DFT results

- monoclinic Be4Si3CN8 [C2, no. 5]: DFT (r2SCAN) (remark: doubtful: the cell and its end members may not have kept one structure) mixing enthalpy with respect to I-42d BeCN2 and I-42d BeSiN2 130.0 meV atom⁻¹
- orthorhombic Be2SiCN4 [I212121, no. 24]: rMS-RPBEl (remark: doubtful: the cell and its end members may not have kept one structure) mixing enthalpy with respect to I-42d BeCN2 and I-42d BeSiN2 183.3 meV atom⁻¹